Simulation summary

Task: estimate the optB88-vdW+U result for ordered CuAlSe₀.₅S₁.₅ (space group C2, monoclinic).
Answer: hole mass (harmonic mean over directions) 0.595 m_e

Q: What does HLE16 give for Al5Sb3Se3 (space group Pmm2)?
A: The hole mass (harmonic mean over directions) is 0.331 m_e.

Q: What does r²SCAN+D4 give for CaInAlTe4 (space group P4/nbm)?
A: The hole mass (harmonic mean over directions) is 0.515 m_e and the highest zone-centre vibration of the computed cell is 330.7 cm⁻¹.

Task: estimate the HSE result for CaSiF6 (space group Fm-3m) (remark: doubtful).
Answer: hole mass (harmonic mean over directions) 4.819 m_e

Task: estimate the rMS-RPBEl result for ordered BaS₀.₂₅Se₀.₇₅ (space group Pmmm, orthorhombic).
Answer: hole mass (harmonic mean over directions) 0.584 m_e

Q: What does SCAN give for Na₄GaI₅ (space group I4/m, tetragonal)?
A: The hole mass (harmonic mean over directions) is 0.559 m_e.

Q: What does SCAN+rVV10 give for KNaCdTe₂ (space group I4̄m2, tetragonal)?
A: The hole mass (harmonic mean over directions) is 0.500 m_e.

Q: What does DFT-LDA give for Sb₂OSe₂ (space group Cmc2₁, orthorhombic) (remark: doubtful: the gap is so narrow that the bands may be inverted)?
A: The hole mass (harmonic mean over directions) is 0.485 m_e.

Q: What does GGA-PBEsol give for CaB₂Se₄ (space group Cccm, orthorhombic) (remark: doubtful)?
A: The hole mass (harmonic mean over directions) is 0.498 m_e.

Task: estimate the DFT-LDA result for RbSr2O6At (space group R-3).
Answer: hole mass (harmonic mean over directions) 2.416 m_e

Q: What does GGA-PBEsol give for Zn₄Mg₂Se₄TeS (space group Cm, monoclinic) (remark: doubtful)?
A: The hole mass (harmonic mean over directions) is 0.423 m_e.

Task: estimate the rev-vdW-DF2 result for Mg2CdZnO4 (space group I-42m).
Answer: hole mass (harmonic mean over directions) 0.713 m_e

Task: estimate the HISS result for Pb3ZnSn2Te6 (space group Amm2) (remark: doubtful: the gap is so narrow that the bands may be inverted).
Answer: hole mass (harmonic mean over directions) 0.147 m_e

Q: What does optPBE-vdW give for Sr₂HfS₄ (space group I4/mmm, tetragonal)?
A: The hole mass (harmonic mean over directions) is 0.818 m_e, the shear modulus (Hill average) is 31.10 GPa, the Young's modulus (Hill average) is 80.05 GPa, the elastic constant C11 is 130.4 GPa and the elastic constant C12 is 23.80 GPa.

Task: estimate the EV93 result for Sc₃Al₃P₂O₆ (space group C2/m, monoclinic).
Answer: hole mass (harmonic mean over directions) 0.597 m_e

Task: estimate the r²SCAN result for ordered Cd₀.₈₇₅Zn₀.₁₂₅Se (space group P3m1, trigonal).
Answer: hole mass (harmonic mean over directions) 0.288 m_e

Q: What does r²SCAN give for NaK₃ZrSe₄ (space group P4̄3m, cubic) (remark: doubtful)?
A: The hole mass (harmonic mean over directions) is 6.198 m_e.

Task: estimate the r²SCAN result for BaAl₂S₄ (space group Cccm, orthorhombic).
Answer: hole mass (harmonic mean over directions) 0.891 m_e

Q: What does GGA-PBEsol give for ordered LiScS₀.₅Te₁.₅ (space group C2, monoclinic)?
A: The hole mass (harmonic mean over directions) is 2.003 m_e, the shear modulus (Hill average) is 6.08 GPa, the Young's modulus (Hill average) is 16.98 GPa, the Poisson's ratio (Hill average) is 0.397 and the longitudinal speed of sound in a polycrystal is 3.136 km/s.

Q: What does r²SCAN give for RbCd₄P₂As (space group P4/mmm, tetragonal)?
A: The hole mass (harmonic mean over directions) is 0.228 m_e.

Q: What does WC give for AgTlTe (space group P4/nmm)?
A: The hole mass (harmonic mean over directions) is 0.435 m_e.

Task: estimate the optB88-vdW result for ordered W₀.₅Mo₀.₅SSe (space group P6̄m2, hexagonal).
Answer: hole mass (harmonic mean over directions) 0.827 m_e

Task: estimate the PBEsol+D3(BJ) result for SrCa2As2 (space group P-3m1).
Answer: hole mass (harmonic mean over directions) 0.489 m_e

Task: estimate the r²SCAN+D3(BJ) result for ordered ZrS₁.₂₅Se₀.₇₅ (space group Pm, monoclinic).
Answer: hole mass (harmonic mean over directions) 0.463 m_e

Q: What does TASK give for BaRaPb₂F₈ (space group P4/mmm, tetragonal)?
A: The hole mass (harmonic mean over directions) is 3.224 m_e.

Task: estimate the optB88-vdW result for Li₂CdGeS₂Se₂ (space group C2, monoclinic) (remark: doubtful).
Answer: hole mass (harmonic mean over directions) 0.583 m_e

Q: What does GGA-PBEsol give for ScGaCO (space group R-3m)?
A: The hole mass (harmonic mean over directions) is 0.297 m_e, the shear modulus (Hill average) is 109.3 GPa, the Young's modulus (Hill average) is 271.7 GPa, the elastic constant C11 is 363.0 GPa and the elastic constant C12 is 86.40 GPa.

Q: What does GGA-PBEsol give for Cd2Zn2Se3Te (space group Pm)?
A: The hole mass (harmonic mean over directions) is 0.190 m_e, the shear modulus (Hill average) is 19.22 GPa, the Young's modulus (Hill average) is 51.50 GPa, the Poisson's ratio (Hill average) is 0.340 and the longitudinal speed of sound in a polycrystal is 3.748 km/s.

Task: estimate the DFT-LDA result for Pb2AlTaO6 (space group Fm-3m).
Answer: hole mass (harmonic mean over directions) 0.412 m_e

Q: What does HSE give for Pb₃CdTeS₃ (space group Pmmm, orthorhombic)?
A: The hole mass (harmonic mean over directions) is 0.099 m_e.

Task: estimate the HSE result for Ag₂AcScSe₄ (space group P2/m, monoclinic) (remark: doubtful).
Answer: hole mass (harmonic mean over directions) 0.314 m_e

Q: What does r²SCAN give for NaRb₂TlF₆ (space group R3̄, rhombohedral) (remark: doubtful)?
A: The hole mass (harmonic mean over directions) is 6.951 m_e.